Calculated properties

Crystal	Space group	Case	Theory	Remark	Result
F3 Ir1	R-3c, no. 167	holes	r²SCAN with spin–orbit coupling	The undoped crystal's own electrons and holes change the coefficient by 10 μV/K or more up to 10¹⁸ per cm³ at 900 K, and the second set's often at heavier doping and lower temperature too. Those values hang on the gap, and on giving electrons and holes the same relaxation time. r2SCAN usually makes a gap too narrow. HSE06 gives these bands a gap of 3.11 eV	thermopower S with 1e+18 carriers/cm³ at 600 K 795 uV/K; thermopower S with 1e+19 carriers/cm³ at 600 K 597 uV/K; thermopower S with 1e+20 carriers/cm³ at 600 K 400 uV/K; thermopower S with 1e+21 carriers/cm³ at 600 K 214 uV/K
B2 Ba3 O6	R-3c, no. 167	holes	HSE06 with spin–orbit coupling	The holes are so heavy that they may hop rather than move in bands, which the calculation assumes	thermopower S with 1e+18 carriers/cm³ at 600 K 915 uV/K; thermopower S with 1e+19 carriers/cm³ at 600 K 717 uV/K; thermopower S with 1e+20 carriers/cm³ at 600 K 518 uV/K; thermopower S with 1e+21 carriers/cm³ at 600 K 319 uV/K
pyrite-type ZnS2	-	electrons	HSE06 with spin–orbit coupling	-	thermopower S with 1e+18 carriers/cm³ at 600 K -680 uV/K; thermopower S with 1e+19 carriers/cm³ at 600 K -482 uV/K; thermopower S with 1e+20 carriers/cm³ at 600 K -288 uV/K; thermopower S with 1e+21 carriers/cm³ at 600 K -118 uV/K
SrMg5Bi4	P-3m1	electrons	HSE06 with spin–orbit coupling	-	thermopower S with 1e+18 carriers/cm³ at 600 K -88 uV/K; thermopower S with 1e+19 carriers/cm³ at 600 K -111 uV/K; thermopower S with 1e+20 carriers/cm³ at 600 K -161 uV/K; thermopower S with 1e+21 carriers/cm³ at 600 K -36 uV/K
Al4 O12 Sb2 Sr1	I4/m, no. 87	electrons	HSE06 with spin–orbit coupling	-	thermopower S with 1e+18 carriers/cm³ at 600 K -474 uV/K; thermopower S with 1e+19 carriers/cm³ at 600 K -280 uV/K; thermopower S with 1e+20 carriers/cm³ at 600 K -111 uV/K
Ge1 Hf3 O8	I-42m, no. 121	electrons	HSE06 with spin–orbit coupling	-	thermopower S with 1e+18 carriers/cm³ at 600 K -773 uV/K; thermopower S with 1e+19 carriers/cm³ at 600 K -575 uV/K; thermopower S with 1e+20 carriers/cm³ at 600 K -378 uV/K; thermopower S with 1e+21 carriers/cm³ at 600 K -192 uV/K
Ba2 O21 Ta6 Te2	C2/m, no. 12	electrons	r²SCAN with spin–orbit coupling	-	thermopower S with 1e+18 carriers/cm³ at 600 K -701 uV/K; thermopower S with 1e+19 carriers/cm³ at 600 K -504 uV/K; thermopower S with 1e+20 carriers/cm³ at 600 K -312 uV/K; thermopower S with 1e+21 carriers/cm³ at 600 K -139 uV/K
Ca2Ti7O16	R-3	holes	r²SCAN with spin–orbit coupling	-	thermopower S with 1e+18 carriers/cm³ at 600 K 766 uV/K; thermopower S with 1e+19 carriers/cm³ at 600 K 567 uV/K; thermopower S with 1e+20 carriers/cm³ at 600 K 370 uV/K; thermopower S with 1e+21 carriers/cm³ at 600 K 186 uV/K
Ca1 F6 Pd1	R-3, no. 148	holes	HSE06 with spin–orbit coupling	The holes are so heavy that they may hop rather than move in bands, which the calculation assumes	thermopower S with 1e+18 carriers/cm³ at 600 K 869 uV/K; thermopower S with 1e+19 carriers/cm³ at 600 K 670 uV/K; thermopower S with 1e+20 carriers/cm³ at 600 K 472 uV/K; thermopower S with 1e+21 carriers/cm³ at 600 K 272 uV/K
As1 Ca1 O6 Sb1	P-31c, no. 163	electrons	HSE06 with spin–orbit coupling	-	thermopower S with 1e+18 carriers/cm³ at 600 K -477 uV/K; thermopower S with 1e+19 carriers/cm³ at 600 K -283 uV/K; thermopower S with 1e+20 carriers/cm³ at 600 K -114 uV/K
KC3O5N4H	P-1, no. 2	holes	r²SCAN with spin–orbit coupling	The holes are so heavy that they may hop rather than move in bands, which the calculation assumes	thermopower S with 1e+18 carriers/cm³ at 600 K 820 uV/K; thermopower S with 1e+19 carriers/cm³ at 600 K 621 uV/K; thermopower S with 1e+20 carriers/cm³ at 600 K 423 uV/K; thermopower S with 1e+21 carriers/cm³ at 600 K 223 uV/K
S3 Sb4 Se3	Pmc21, no. 26	electrons	r²SCAN with spin–orbit coupling	The undoped crystal's own electrons and holes change the coefficient by 10 μV/K or more up to 10¹⁸ per cm³ at 900 K, and the second set's often at heavier doping and lower temperature too. Those values hang on the gap, and on giving electrons and holes the same relaxation time. r2SCAN usually makes a gap too narrow. HSE06 gives these bands a gap of 1.40 eV	thermopower S with 1e+18 carriers/cm³ at 600 K -587 uV/K; thermopower S with 1e+19 carriers/cm³ at 600 K -389 uV/K; thermopower S with 1e+20 carriers/cm³ at 600 K -194 uV/K; thermopower S with 1e+21 carriers/cm³ at 600 K -32 uV/K
Al2SiSe	I-42d	holes	r²SCAN with spin–orbit coupling	-	thermopower S with 1e+18 carriers/cm³ at 600 K 716 uV/K; thermopower S with 1e+19 carriers/cm³ at 600 K 518 uV/K; thermopower S with 1e+20 carriers/cm³ at 600 K 322 uV/K; thermopower S with 1e+21 carriers/cm³ at 600 K 143 uV/K
Bi3 Sc1 Se6	P21/m, no. 11	electrons	r²SCAN with spin–orbit coupling	The undoped crystal's own electrons and holes change the coefficient by 10 μV/K or more up to 10¹⁹ per cm³ at 600 K and up to 10¹⁹ at 900 K, and the second set's often at heavier doping and lower temperature too. Those values hang on the gap, and on giving electrons and holes the same relaxation time. r2SCAN usually makes a gap too narrow. HSE06 gives these bands a gap of 0.56 eV	thermopower S with 1e+18 carriers/cm³ at 600 K -222 uV/K; thermopower S with 1e+19 carriers/cm³ at 600 K -342 uV/K; thermopower S with 1e+20 carriers/cm³ at 600 K -174 uV/K; thermopower S with 1e+21 carriers/cm³ at 600 K -10 uV/K
Ba2 O6 Se1 Sr1	Fm-3m, no. 225	holes	HSE06 with spin–orbit coupling	-	thermopower S with 1e+18 carriers/cm³ at 600 K 836 uV/K; thermopower S with 1e+19 carriers/cm³ at 600 K 638 uV/K; thermopower S with 1e+20 carriers/cm³ at 600 K 439 uV/K; thermopower S with 1e+21 carriers/cm³ at 600 K 241 uV/K
reedmergnerite (NaSi3BO8)	-	electrons	r²SCAN with spin–orbit coupling	-	thermopower S with 1e+18 carriers/cm³ at 600 K -497 uV/K; thermopower S with 1e+19 carriers/cm³ at 600 K -301 uV/K; thermopower S with 1e+20 carriers/cm³ at 600 K -126 uV/K
O3 Pb1 Zr1	Pbam, no. 55	holes	HSE06 with spin–orbit coupling	-	thermopower S with 1e+18 carriers/cm³ at 600 K 640 uV/K; thermopower S with 1e+19 carriers/cm³ at 600 K 442 uV/K; thermopower S with 1e+20 carriers/cm³ at 600 K 250 uV/K; thermopower S with 1e+21 carriers/cm³ at 600 K 82 uV/K
RbLiZn2O3	P42/mnm	electrons	r²SCAN with spin–orbit coupling	-	thermopower S with 1e+18 carriers/cm³ at 600 K -446 uV/K; thermopower S with 1e+19 carriers/cm³ at 600 K -252 uV/K; thermopower S with 1e+20 carriers/cm³ at 600 K -94 uV/K
Suzuki-type Li6MgBr8	Fm-3m, no. 225	electrons	HSE06 with spin–orbit coupling	-	thermopower S with 1e+18 carriers/cm³ at 600 K -442 uV/K; thermopower S with 1e+19 carriers/cm³ at 600 K -249 uV/K; thermopower S with 1e+20 carriers/cm³ at 600 K -90 uV/K
Se4 Te1 Zn5	I-4m2, no. 119	electrons	r²SCAN with spin–orbit coupling	-	thermopower S with 1e+18 carriers/cm³ at 600 K -320 uV/K; thermopower S with 1e+19 carriers/cm³ at 600 K -143 uV/K; thermopower S with 1e+20 carriers/cm³ at 600 K -46 uV/K
AgSnAsTe3	P21/m	electrons	r²SCAN with spin–orbit coupling	The undoped crystal's own electrons and holes change the coefficient by 10 μV/K or more up to 10¹⁹ per cm³ at 600 K and up to 10²⁰ at 900 K, and the second set's often at heavier doping and lower temperature too. Those values hang on the gap, and on giving electrons and holes the same relaxation time. r2SCAN usually makes a gap too narrow. HSE06 gives these bands a gap of 0.54 eV	thermopower S with 1e+18 carriers/cm³ at 600 K -149 uV/K; thermopower S with 1e+19 carriers/cm³ at 600 K -329 uV/K; thermopower S with 1e+20 carriers/cm³ at 600 K -222 uV/K; thermopower S with 1e+21 carriers/cm³ at 600 K -78 uV/K
In1 Pt2 Sb1 Ti2	I-42d, no. 122	holes	r²SCAN with spin–orbit coupling	The undoped crystal's own electrons and holes change the coefficient by 10 μV/K or more up to 10¹⁸ per cm³ at 600 K and up to 10¹⁹ at 900 K, and the second set's often at heavier doping and lower temperature too. Those values hang on the gap, and on giving electrons and holes the same relaxation time	thermopower S with 1e+18 carriers/cm³ at 600 K 685 uV/K; thermopower S with 1e+19 carriers/cm³ at 600 K 510 uV/K; thermopower S with 1e+20 carriers/cm³ at 600 K 314 uV/K; thermopower S with 1e+21 carriers/cm³ at 600 K 131 uV/K
CsCl-type LiAg	Pm-3m, no. 221	electrons	r²SCAN with spin–orbit coupling	The undoped crystal's own electrons and holes change the coefficient by 10 μV/K or more up to 10²¹ per cm³ at 300 K, up to 10²¹ at 600 K and up to 10²¹ at 900 K, and the second set's often at heavier doping and lower temperature too. Those values hang on the overlap, and on giving electrons and holes the same relaxation time. r2SCAN can close a real gap. HSE06 gives these bands no gap	thermopower S with 1e+18 carriers/cm³ at 600 K -6 uV/K; thermopower S with 1e+19 carriers/cm³ at 600 K -6 uV/K; thermopower S with 1e+20 carriers/cm³ at 600 K -6 uV/K; thermopower S with 1e+21 carriers/cm³ at 600 K -6 uV/K
MgNb2O6	P42/mnm	electrons	HSE06 with spin–orbit coupling	-	thermopower S with 1e+18 carriers/cm³ at 600 K -728 uV/K; thermopower S with 1e+19 carriers/cm³ at 600 K -529 uV/K; thermopower S with 1e+20 carriers/cm³ at 600 K -331 uV/K; thermopower S with 1e+21 carriers/cm³ at 600 K -136 uV/K
Ge2 Se1 Te1	Pmc21, no. 26	electrons	HSE06 with spin–orbit coupling	-	thermopower S with 1e+18 carriers/cm³ at 600 K -120 uV/K; thermopower S with 1e+19 carriers/cm³ at 600 K -312 uV/K; thermopower S with 1e+20 carriers/cm³ at 600 K -148 uV/K; thermopower S with 1e+21 carriers/cm³ at 600 K -66 uV/K
orthorhombic PbBr2	-	electrons	HSE06 with spin–orbit coupling	-	thermopower S with 1e+18 carriers/cm³ at 600 K -757 uV/K; thermopower S with 1e+19 carriers/cm³ at 600 K -559 uV/K; thermopower S with 1e+20 carriers/cm³ at 600 K -360 uV/K; thermopower S with 1e+21 carriers/cm³ at 600 K -165 uV/K
In1 O3 Rh1	Pnma, no. 62	electrons	r²SCAN with spin–orbit coupling	The undoped crystal's own electrons and holes change the coefficient by 10 μV/K or more up to 10¹⁹ per cm³ at 900 K, and the second set's often at heavier doping and lower temperature too. Those values hang on the gap, and on giving electrons and holes the same relaxation time. r2SCAN usually makes a gap too narrow. HSE06 gives these bands a gap of 2.17 eV	thermopower S with 1e+18 carriers/cm³ at 600 K -710 uV/K; thermopower S with 1e+19 carriers/cm³ at 600 K -515 uV/K; thermopower S with 1e+20 carriers/cm³ at 600 K -330 uV/K; thermopower S with 1e+21 carriers/cm³ at 600 K -168 uV/K
BaYCuTe2S	Cmcm	holes	HSE06 with spin–orbit coupling	-	thermopower S with 1e+18 carriers/cm³ at 600 K 549 uV/K; thermopower S with 1e+19 carriers/cm³ at 600 K 355 uV/K; thermopower S with 1e+20 carriers/cm³ at 600 K 188 uV/K; thermopower S with 1e+21 carriers/cm³ at 600 K 59 uV/K
Ba4 Bi2 O1	I4mm, no. 107	electrons	HSE06 with spin–orbit coupling	-	thermopower S with 1e+18 carriers/cm³ at 600 K -393 uV/K; thermopower S with 1e+19 carriers/cm³ at 600 K -221 uV/K; thermopower S with 1e+20 carriers/cm³ at 600 K -92 uV/K
Ag9BS6	P1	holes	HSE06 with spin–orbit coupling	-	thermopower S with 1e+18 carriers/cm³ at 600 K 713 uV/K; thermopower S with 1e+19 carriers/cm³ at 600 K 515 uV/K; thermopower S with 1e+20 carriers/cm³ at 600 K 320 uV/K; thermopower S with 1e+21 carriers/cm³ at 600 K 144 uV/K
BaMg2Al2N4	Cm	electrons	r²SCAN with spin–orbit coupling	-	thermopower S with 1e+18 carriers/cm³ at 600 K -598 uV/K; thermopower S with 1e+19 carriers/cm³ at 600 K -401 uV/K; thermopower S with 1e+20 carriers/cm³ at 600 K -212 uV/K; thermopower S with 1e+21 carriers/cm³ at 600 K -70 uV/K
Hf7ZrO16	I-4m2	holes	r²SCAN with spin–orbit coupling	-	thermopower S with 1e+18 carriers/cm³ at 600 K 863 uV/K; thermopower S with 1e+19 carriers/cm³ at 600 K 665 uV/K; thermopower S with 1e+20 carriers/cm³ at 600 K 466 uV/K; thermopower S with 1e+21 carriers/cm³ at 600 K 270 uV/K